When a single W adatom on Cu(100) is calculated with r2SCAN+rVV10 (remark: this method missed its lab check on metal adatoms; functionals disagree on its spin), the adsorption energy from the free atom (negative if bound) is -3.526 eV.